First-principles data

Within DD-PBE0 on r2SCAN geometries, amorphous InGaZnO4 with one added Rb atom (+1 charge state, Fermi level at the middle of the gap, averaged over supercells using the most stable site in each) (remark: not checked against measurements; a learned potential made the glass) is found to have a solution energy relative to a free Rb atom of -2.83 eV.
Within HSE06 on r2SCAN geometries, amorphous SiO2 with one added In atom (+3 charge state, Fermi level at the middle of the gap, averaged over supercells using the most stable site in each) (remark: not checked against measurements; a learned potential made the glass) is found to have a solution energy relative to a free In atom of 3.73 eV.
Cu_N in zirconium(III) nitride (ZrN) [Fm-3m, cubic] (element-rich limits at μi = μi(pure element) or where a vacancy formation energy reaches zero, other compounds neglected) was studied in optB86b-vdW on r2SCAN geometries (remark: not checked against measurements), where its E_sol(Cu), Zr-rich, μ_Cu = E_bulk(Cu) equals 2.29 eV and its E_sol(Cu), N-rich, μ_Cu = E_bulk(Cu) equals 5.11 eV.
Ru_C in molybdenum monocarbide (MoC) [P-6m2, hexagonal] (element-rich limits at μi = μi(pure element) or where a vacancy formation energy reaches zero, other compounds neglected) was studied in r2SCAN (remark: not checked against measurements; may not be converged with the cell's size), where its E_sol(Ru), Mo-rich, μ_Ru = E_bulk(Ru) equals 6.50 eV and its E_sol(Ru), C-rich, μ_Ru = E_bulk(Ru) equals 6.92 eV.
One He atom in low-density amorphous form of SiO2 (most favorable site in one cell, center to nearest glass atom 3.17 Å before insertion, shortest contact after insertion 3.17 Å for He–O) was studied in rev-vdW-DF2 on r2SCAN+rVV10 geometries (remark: not checked against measurements; the glass is a bond-switching model), where its solution energy (relative to the free gas, negative if bound) equals -0.05 eV.
Within DD-PBE0 on r2SCAN geometries, ordinary-density a-SiO2 from a bond-switching model, with one extra Al atom (+2 charge state, Fermi level at the middle of the gap, averaged over supercells using the most stable site in each) (remark: not checked against measurements; the glass is a bond-switching model) is found to have a solution energy relative to a free Al atom of -1.95 eV.
Within r2SCAN+rVV10 on rescaled r2SCAN geometries, O trapped at a vacancy of Ti in Ti2AlC [P63/mmc, hexagonal] (O–Ti coordination number 3, V_Ti rearranged to V_Al + Al_Ti, vacancy E_f included, reference states: O2(g) and elemental Ti) (remark: not checked against measurements) is found to have an energy of solution ΔE_sol (ZPE not included) of -0.18 eV and a ΔE_sol (with r2SCAN ZPE correction) of -0.16 eV.
an extra Ag atom in amorphous Na2Si2O5 (charge +2, Fermi level at mid-gap, mean over cells' lowest sites) was studied in HSE06 on r2SCAN geometries (remark: not checked against measurements; a learned potential made the glass), where its solution energy relative to a free Ag atom equals 1.20 eV.
amorphous AlN with one added Ga atom (q = 0, average of the lowest-energy sites of the cells) was studied in DD-PBE0 on r2SCAN geometries (remark: not checked against measurements; a learned potential made the glass; charge or spin leaves the guest in some cells), where its solution energy relative to a free Ga atom equals -0.64 eV.
W_i in titanium carbosilicide (Ti3SiC2) [P63/mmc, hexagonal] was studied in RPBE on r2SCAN geometries (remark: not checked against measurements), where its solution energy of W relative to bulk W equals 2.65 eV.
One He atom in porous organosilicate glass (SiCOH) with two methyl groups to three Si (modelled as Si27C18O45H54) (at one cell's lowest site, centred 3.29 Å from the nearest atom of the undisturbed glass, closest contact He to O 3.29 Å) was studied in rev-vdW-DF2 on r2SCAN+rVV10 geometries (remark: not checked against measurements; the glass is a bond-switching model), where its solution energy (relative to the free gas, negative if bound) equals -0.04 eV.
Within r2SCAN, Cu on Ta's site in Ta2AlC [P63/mmc] (remark: not checked against measurements) is found to have a Cu impurity formation energy, referenced to bulk Cu and bulk Ta of 2.69 eV.
Within optB86b-vdW on r2SCAN geometries, Ti on Ta's site in TaSi2 [P6222] (remark: not checked against measurements) is found to have a Ti impurity formation energy, referenced to bulk Ti and bulk Ta of -0.44 eV.
Cu_Zr in zirconium(IV) carbide (ZrC) [Fm-3m, cubic] (element-rich limits at μi = μi(pure element) or where a vacancy formation energy reaches zero, other compounds neglected) was studied in optB86b-vdW on r2SCAN geometries (remark: not checked against measurements), where its E_sol(Cu), Zr-rich, μ_Cu = E_bulk(Cu) equals 6.27 eV and its E_sol(Cu), C-rich, μ_Cu = E_bulk(Cu) equals 5.08 eV.
One CO2 molecule in amorphous carbon-doped silicon oxide (SiCOH) with a methyl/Si molar ratio of one third (represented by Si30C10O55H30) (most favorable site in one cell, center to nearest glass atom 3.04 Å before insertion, shortest contact after insertion 2.82 Å for O–H) was studied in PBE0-D3(BJ) on r2SCAN+rVV10 geometries (remark: not checked against measurements; the glass is a bond-switching model), where its solution energy (relative to the free gas, negative if bound) equals -0.41 eV.
One H2 molecule in glassy TiO2 (most favorable site in one cell, center to nearest glass atom 2.45 Å before insertion, shortest contact after insertion 2.14 Å for H–O) was studied in PBE0-D3(BJ) on r2SCAN+rVV10 geometries (remark: not checked against measurements; a learned potential made the glass), where its solution energy (relative to the free gas, negative if bound) equals 0.05 eV.
Within r2SCAN+rVV10 on rescaled r2SCAN geometries, F trapped at a vacancy of Ta in tantalum heminitride (Ta2N) [P-31m, trigonal] (F coordination: 3 Ta + 3 N, incl. E_f(V_Ta) vs. elemental Ta, F source: HF, H2 released) (remark: not checked against measurements) is found to have an energy of solution ΔE_sol (ZPE not included) of 2.39 eV and a ΔE_sol (with r2SCAN ZPE correction) of 2.34 eV.
O trapped at a vacancy of Al in Mo3Al [Pm-3n, cubic] (O coordination: 4 Mo, incl. E_f(V_Al) vs. elemental Al, O source: H2O, H2 released) was studied in RPBE on rescaled r2SCAN geometries (remark: not checked against measurements), where its energy of solution ΔE_sol (ZPE not included) equals 4.60 eV and its ΔE_sol (with r2SCAN ZPE correction) equals 4.39 eV.
Interstitial Ni in TiAlN2 [I41/amd] (an ordered alloy) was studied in PBEsol on r2SCAN geometries (remark: not checked against measurements), where its solution energy of Ni relative to bulk Ni equals 6.00 eV.
Within HSE06 on r2SCAN geometries, an excess Sb atom dissolved in methylated organosilicate (SiCOH), one –CH3 per Si (+2 charge state, Fermi level at the middle of the gap, averaged over supercells using the most stable site in each) (remark: not checked against measurements; the glass is a bond-switching model) is found to have a solution energy relative to a free Sb atom of 3.13 eV.
Within rev-vdW-DF2 on r2SCAN+rVV10 geometries, one H2 molecule in Si30B8O72 glass (a borosilicate with cation ratio B:Si = 4:15) (most favorable site in one cell, center to nearest glass atom 2.86 Å before insertion, shortest contact after insertion 2.61 Å for H–O) (remark: not checked against measurements; the glass is a bond-switching model) is found to have a solution energy (relative to the free gas, negative if bound) of -0.11 eV.
Within optB86b-vdW on r2SCAN geometries, Si on Al's site in TiAl3 [I4/mmm] (the lowest of the inequivalent sites, rich limits set by the pure elements or spontaneous vacancies, ignoring other compounds) (remark: not checked against measurements) is found to have an E_sol(Si), Ti-rich, μ_Si = E_bulk(Si) of -0.77 eV and an E_sol(Si), Al-rich, μ_Si = E_bulk(Si) of -0.23 eV.
Within PBE0-D3(BJ) on r2SCAN+rVV10 geometries, one NO molecule in borophosphosilicate glass (Si28B6P4O75, B:P:Si = 3:2:14) (most favorable site in one cell, center to nearest glass atom 2.89 Å before insertion, shortest contact after insertion 2.78 Å for N–O) (remark: not checked against measurements; the glass is a bond-switching model; the search can miss sites where the gas takes an electron or reacts) is found to have a solution energy (relative to the free gas, negative if bound) of -0.25 eV.
Within optB86b-vdW on r2SCAN geometries, Co_Ti in titanium disilicide (TiSi2) [Fddd, orthorhombic] (element-rich limits at μi = μi(pure element) or where a vacancy formation energy reaches zero, other compounds neglected) (remark: not checked against measurements) is found to have an E_sol(Co), Ti-rich, μ_Co = E_bulk(Co) of 1.76 eV and an E_sol(Co), Si-rich, μ_Co = E_bulk(Co) of 0.11 eV.